Computed values

Crystal  Symmetry  Case  Theory  Remark  Mean outward shift of the defect site's first shell of neighbours [Å]  Largest shift of a host atom [Å]
InTaO4  Cmmm  neutral Ta vacancy, 24-atom cell  DFT (PBEsol)  -  0.199  0.450
CrPt  P4/mmm  neutral Cr-on-Pt antisite, 32-atom cell  DFT (PBEsol)  not the ground state  -0.089  0.136
Ti₂W₂N₃  I4/mmm  neutral vacant Ti site (VTi), 35 atoms/cell  DFT (r2SCAN)  -  0.032  0.060
In₂Al₄AsSb₅  P1  neutral As-on-Sb antisite defect (AsSb) (site 1 of 5), 24 atoms/cell  DFT (r2SCAN)  -  -0.128  0.180
Li₂RhGa  F4̄3m  neutral vacant Li site (VLi) (next to 4 Ga and 4 Li), 32 atoms/cell  DFT (r2SCAN)  -  -0.157  0.253
InGaAl2S6  C2/c  neutral In vacancy, 40-atom cell  DFT (r2SCAN)  -  0.373  0.819
La₂Ir₃RhGe₄  P4̄m2  neutral vacant Ge site (VGe) (site 1 of 3), 30 atoms/cell  DFT (r2SCAN)  -  -0.025  0.110
In5Al3Sb8  Pm  neutral Sb vacancy (site 8 of 8), 32-atom cell  DFT (r2SCAN)  -  -0.246  0.678
Pd₆AuIn₈  R3̄  neutral Au-on-Pd antisite defect (AuPd), 30 atoms/cell  DFT (r2SCAN)  -  0.040  0.096
ScAuO₃  Cmmm  neutral Sc-on-Au antisite defect (ScAu) (site 1 of 2), 30 atoms/cell  DFT (r2SCAN)  -  0.037  0.332
InGa2TeSe2  P3m1  neutral Ga vacancy (next to 1 In and 3 Te), 48-atom cell  r2SCAN+D3(BJ)  -  -0.544  1.019
MgMnSe₂O₈  I4̄m2  neutral Mg-on-Se antisite defect (MgSe) (site 2 of 2), 36 atoms/cell  DFT (r2SCAN)  -  0.206  0.943
YScTa2O8  P2  neutral Ta vacancy (site 1 of 2), 24-atom cell  DFT (r2SCAN)  -  0.257  0.767
BaB2SiSe6  P1  neutral Se vacancy (site 4 of 6), 30-atom cell  DFT (r2SCAN)  -  -0.397  0.620
Nb₃WVC₅  R3m  neutral Nb-on-vanadium antisite defect (Nb_V), 40 atoms/cell  DFT (r2SCAN)  -  0.054  0.163
AgBiTe₂ (silver bismuth ditelluride)  R3̄m  neutral vacant Te site (VTe), 28 atoms/cell  DFT (r2SCAN)  -  -0.128  0.350
Sr₂LaInTe₄  P2/m  neutral vacant Te site (VTe) (next to 1 In, 2 La and 3 Sr), 32 atoms/cell  DFT (r2SCAN)  -  -0.049  0.700
Si₃As₄  P4̄3m  neutral Si-on-As antisite defect (SiAs), 56 atoms/cell  DFT (r2SCAN)  -  -0.039  0.074
CaNi2In2  I4/mmm  neutral Ca-on-In antisite, 25-atom cell  DFT (r2SCAN)  -  0.113  0.125
In₃GaAl₂P₆  Pm  neutral Ga-on-In antisite defect (GaIn) (site 2 of 3), 24 atoms/cell  DFT (r2SCAN)  -  -0.142  0.158
Hf3Zr2S9Se  P3m1  neutral S vacancy (site 8 of 9), 45-atom cell  r2SCAN+D3(BJ)  -  0.304  0.321
Sc₃SiC  Pm3̄m  neutral C-on-Si antisite defect (CSi), 35 atoms/cell  DFT (r2SCAN)  -  -0.022  0.470
BaPtGa₃  I4mm  neutral vacant Pt site (VPt), 25 atoms/cell  DFT (r2SCAN)  -  0.216  0.417
HfZrBi  I4mm  neutral vacant Zr site (VZr), 27 atoms/cell  DFT (r2SCAN)  -  -0.030  0.077
K2AsHF6  P1  neutral K vacancy (6-fold site), 30-atom cell  hybrid DFT (HSE06)  -  0.440  1.366
ZnVF₅  C2/c  neutral vacant F site (Va_F) (site 2 of 3), 28 atoms/cell  DFT (r2SCAN)  -  0.250  0.543
RbBeI3  C2/m  neutral Rb vacancy, 30-atom cell  DFT (r2SCAN)  -  0.048  0.321
Zr₂Ru₁₂Si₇  P6̄  neutral vacant Si site (VSi) (3-fold site), 42 atoms/cell  DFT (r2SCAN)  -  -0.529  0.532
BaCu2GaS4  I-42m  neutral Ga-on-S antisite, 32-atom cell  DFT (r2SCAN)  -  0.153  0.295
K₂NiPbN₆O₁₂  Fm3̄  neutral vacant K site (VK), 44 atoms/cell  DFT (r2SCAN)  -  0.140  0.215
Sn₃Ge₉Si₂  P1  neutral Sn-on-Ge antisite defect (SnGe) (site 5 of 9), 28 atoms/cell  DFT (r2SCAN)  -  0.128  0.153
SrPb₃Ti₄O₁₂  Amm2  neutral vacant O site (VO) (site 3 of 5), 40 atoms/cell  DFT (r2SCAN)  -  0.063  0.302